1. Ru (0001), bare, tetrakis(ethylmethylamido)hafnium adsorbed on a full inhibitor layer of aniline (bound by aniline → C6H6N* + ½ H2; 1.9 per nm²), surface cell area 1.57 nm²: rev-vdW-DF2//r2SCAN+rVV10 (remark: not checked against measurements) energy change on adsorption of the intact molecule (negative if bound) -1.01 eV
2. bare TiN(100), tetrakis(dimethylamido)hafnium adsorbed on a full inhibitor layer of ethanol (bound by EtOH → C2H5O* + ½ H2; 6.7 per nm²), less one molecule per cell,, 1.78 nm² cell: rev-vdW-DF2//r2SCAN+rVV10 (remark: not checked against measurements) energy change on adsorption of the intact molecule (negative if bound) -0.58 eV
3. OH-terminated amorphous Al<sub>2</sub>O<sub>3</sub> (7.2 OH nm⁻²), trimethylaluminium adsorbed on a full inhibitor layer of (dimethylamino)trimethylsilane (bound by SiMe3(NMe2) + H* → SiC3H9* + C2H7N; 2.7 per nm²), surface cell area 1.11 nm²: ωB97M-V//r2SCAN+rVV10 (remark: not checked against measurements; one patch of a glass that a learned potential made; the slab has a lower form) energy change on adsorption of the intact molecule (negative if bound) -1.03 eV
4. Mo (110), bare, Mo(C6H6)2 adsorbed on a full inhibitor layer of acetic acid (bound by AcOH → C2H3O* + O* + ½ H2; 3.9 per nm²), surface cell area 1.54 nm²: r2SCAN+rVV10 (remark: not checked against measurements; a structure isn't fully relaxed) energy change on adsorption of the intact molecule (negative if bound) -1.20 eV
5. OH-terminated amorphous SiO<sub>2</sub> (4.1 OH nm⁻²), MoO2Cl2 adsorbed on a full inhibitor layer of butylphosphonic acid (bound by BuPO3H2 + OH* → PC4H10O3* + H2O; 3.4 per nm²), surface cell area 1.45 nm²: r2SCAN+rVV10 (remark: not checked against measurements; includes a rearrangement of the surface; one patch of a glass that a learned potential made; the slab has a lower form) energy change on adsorption of the intact molecule (negative if bound) -0.87 eV
6. W (110), bare, MoCl5 adsorbed on a full inhibitor layer of N,N-dimethylaniline (bound by PhNMe2 → C8H10N* + ½ H2; 2.0 per nm²), surface cell area 1.48 nm²: optB88-vdW//r2SCAN+rVV10 (remark: not checked against measurements; the adsorbed precursor is ionized, so this holds only at about one per cell) energy change on adsorption of the intact molecule (negative if bound) -2.51 eV
7. hydroxylated m-ZrO<sub>2</sub>(-111), bridging OH coverage 4.5 nm⁻², tetrakis(dimethylamido)zirconium adsorbed, surface cell area 1.33 nm²: ωB97M-V//r2SCAN+rVV10 (remark: not checked against measurements; includes a rearrangement of the surface) energy change on adsorption of the intact molecule (negative if bound) -3.32 eV
8. Cu (111), bare, tetrakis(ethylmethylamido)hafnium adsorbed on a full inhibitor layer of butanethiol (bound by BuSH → C4H9S* + ½ H2; 6.1 per nm²), surface cell area 1.48 nm²: r2SCAN+rVV10 (remark: not checked against measurements) energy change on adsorption of the intact molecule (negative if bound) -0.58 eV
9. amorphous MoO3 with 4.1 OH per nm² (a model of molybdenum's native oxide), tricarbonyl(trimethylenemethane)ruthenium adsorbed, 1.46 nm² cell: HSE06-D3(BJ)//r2SCAN+rVV10 (remark: not checked against measurements; one patch of a glass that a learned potential made) energy change on adsorption of the intact molecule (negative if bound) -0.72 eV
10. clean C54-TiSi<sub>2</sub>(001), tricarbonyl(trimethylenemethane)ruthenium adsorbed on a full inhibitor layer of acetic acid (bound by AcOH → C2H3O2* + H*; 3.2 per nm²), less one molecule per cell,, surface cell area 1.57 nm²: r2SCAN+rVV10 (remark: not checked against measurements; the slab has a lower form) energy change on adsorption of the intact molecule (negative if bound) -0.72 eV
11. Si(100)-(2×1), with one H on each dimer atom, HfCl4 adsorbed on a full inhibitor layer of butylphosphonic acid (bound by BuPO3H2 + H* → PC4H10O3* + H2; 5.1 per nm²), less one molecule per cell,, 1.18 nm² cell: ωB97M-V//r2SCAN+rVV10 (remark: not checked against measurements) energy change on adsorption of the intact molecule (negative if bound) -1.42 eV
12. OH-terminated amorphous InGaZnO<sub>4</sub> (6.9 OH nm⁻²), butanethiol adsorbed, surface cell area 1.16 nm²: HSE06-D3(BJ)//r2SCAN+rVV10 (remark: not checked against measurements; one patch of a glass that a learned potential made; the slab has a lower form) energy change on adsorption of the intact molecule (negative if bound) -0.98 eV
13. OH-terminated amorphous TiO<sub>2</sub> (4.1 OH nm⁻²), tetrakis(dimethylamido)titanium adsorbed on a full inhibitor layer of (dimethylamino)trimethylsilane (bound by SiMe3(NMe2) + H* → SiC3H9* + C2H7N; 3.4 per nm²), surface cell area 1.46 nm²: r2SCAN+rVV10 (remark: not checked against measurements; one patch of a glass that a learned potential made) energy change on adsorption of the intact molecule (negative if bound) -0.63 eV
14. amorphous Si3N4 with 4.3 NH2 and 4.3 NH per nm², MoCl5 adsorbed on a full inhibitor layer of benzenethiol (bound by PhSH + NH2* → C6H5S* + NH3; 3.4 per nm²), 1.16 nm² cell: optB88-vdW//r2SCAN+rVV10 (remark: not checked against measurements; one patch of a glass that a learned potential made; the slab has a lower form) energy change on adsorption of the intact molecule (negative if bound) -0.75 eV
15. 4H-SiC(0001) with each outermost Si atom capped by a single OH, butanethiol adsorbed, surface cell area 0.98 nm²: rev-vdW-DF2//r2SCAN+rVV10 (remark: not checked against measurements; on the hexagonally stacked one of this polytype's two terraces) energy change on adsorption of the intact molecule (negative if bound) -0.45 eV
16. amorphous HfO2 with 6.7 OH per nm², HfI4 adsorbed on a full inhibitor layer of ethanol (bound by EtOH + OH* → C2H5O* + H2O; 5.9 per nm²), 1.19 nm² cell: ωB97M-V//r2SCAN+rVV10 (remark: not checked against measurements; one patch of a glass that a learned potential made) energy change on adsorption of the intact molecule (negative if bound) -0.87 eV